First-principles data

* orthorhombic MnMoAs₂ (Pmn2₁, #31), moments aligned in the same direction: PBEsol total magnetic moment per atom 0.7 μB/atom